Computed values

When Ca5In4Sn [P4/mmm] is calculated with MACE-MPA-0 (machine-learned potential), the ΔE<sub>f</sub> is -0.5 eV per atom.
When Au2TaSe [R-3m] is calculated with PBEsol, the c<sub>13</sub> is 135.0 GPa, the c<sub>33</sub> is 173.9 GPa, the c<sub>44</sub> is 59.32 GPa, the Poisson's ratio from the Hill-averaged bulk and shear moduli is 0.398, the polycrystalline longitudinal sound velocity is 3.330 km/s and the shear sound speed (polycrystalline) is 1.372 km/s.
When C<sub>11</sub>H<sub>15</sub>CuCl<sub>2</sub>N<sub>2</sub>O<sub>2</sub> [P1, No. 1] is calculated with evGW0@r²SCAN, the calculated energy gap is 3.0 eV.
We ran r²SCAN on Ge<sub>3</sub>Nb<sub>3</sub>N<sub>4</sub>O<sub>6</sub> [Amm2, No. 38] and found that its density is 5.752 g/cm³, its ⟨d<sub>NN</sub>⟩ is 1.940 angstrom, its lattice parameter along the a axis is 9.779 angstrom, its cell length b is 3.939 angstrom, its cell length c is 9.721 angstrom and its mean Ge-site bond distance (CN = 6) is 1.987 angstrom.
We ran PBEsol on the lutetium yttrium oxide Lu<sub>3</sub>YO<sub>6</sub> [R-3, No. 148] and found that its atomic volume is 14 Å³/atom.
We ran PBEsol on ZrMn2Pd9 [P4/mmm] (+2.4% uniaxial strain along [100]) and found that its atomic volume is 15 Å³/atom.
We ran PBEsol on the Ga-Al-Bi compound GaAlBi<sub>2</sub> [Pmm2, No. 25] and found that its atomic volume is 32 Å³/atom.
We ran LDA on the cesium sodium bismuth selenide CsNa<sub>2</sub>BiSe<sub>4</sub> [I-42m, No. 121] and found that its electron effective mass m* is 0.56 m₀.
When the La-Zn-In compound La<sub>2</sub>Zn<sub>5</sub>In<sub>3</sub> [P-4m2, No. 115] is calculated with PBEsol, the bulk modulus K is 71 GPa.
When Sn2As2Se5 [P-3m1] (P-3m1 order with 0% unlike pairs) is calculated with MGGAC, the near-Fermi-level density of states (DOS, window half-width ≈ 0.4 eV) is 0.374 states/eV per atom.
We ran RPA@r²SCAN on BaCaPCl [R3m, No. 160] and found that its ΔE<sub>f</sub> is -1.9 eV per atom.
We ran HSE06 on 21R-silicon carbide [R3m, No. 160] (+6.75% shear deformation between [1-100] and [0001]) and found that its calculated lowest direct bandgap is 3.717 eV. In the lab, unstrained SiC (cubic, F-43m) shows a smallest direct gap of 6.0 eV (300 K).